{"compound": "BeSiBi2", "space_group": "No. 122", "method": "HSE06", "CBM effective mass [m0]": 0.15}
{"compound": "potassium magnesium zinc selenide K2MgZn2Se4", "space_group": "No. 12", "method": "r2SCAN-L", "CBM effective mass [m0]": 0.23}
{"compound": "lithium cadmium bismuth fluoride LiCdBiF6", "space_group": "No. 143", "method": "r2SCAN+D3(BJ)+SOC", "CBM effective mass [m0]": 1.81}
{"compound": "ordered Cs0.5Na0.5H", "space_group": "No. 160", "method": "r2SCAN", "remark": "doubtful", "CBM effective mass [m0]": 0.43}
{"compound": "Ca3MgPAsI2", "space_group": "Pm", "method": "HISS+SOC", "CBM effective mass [m0]": 0.42}
{"compound": "AlGa2BAs4", "space_group": "No. 156", "method": "r2SCAN", "remark": "doubtful: the gap is so narrow that the bands may be inverted", "CBM effective mass [m0]": 0.09}
{"compound": "RbZnP", "space_group": "P63/mmc", "method": "WC", "CBM effective mass [m0]": 0.13}
{"compound": "TiSi4C5", "space_group": "I-4m2", "method": "PBEsol", "remark": "doubtful", "CBM effective mass [m0]": 1.42}
{"compound": "In3Al3PAs5", "space_group": "P3m1", "method": "PBEsol", "CBM effective mass [m0]": 0.06}
{"compound": "ZrSi2C3", "space_group": "No. 44", "method": "r2SCAN", "CBM effective mass [m0]": 0.34}
{"compound": "aluminum indium gallium oxide AlIn2GaO6", "space_group": "No. 187", "method": "vdW-DF3-opt1", "CBM effective mass [m0]": 0.23}
{"compound": "lithium beryllium phosphide LiBeP", "space_group": "No. 129", "system": "+1.5% [001] uniaxial strain, lateral dimensions fixed", "method": "LDA", "CBM effective mass [m0]": 0.33}